With HSE06 at r²SCAN's lattice, we obtain for the O_i–B_Si pair in 4H-CSi (P63mc) (polytype 4H, total charge Q = -1, local symmetry Cs) a bond length B-O (at the defect) of 1.426 Å and a bond length O-C (at the defect) of 1.403 Å.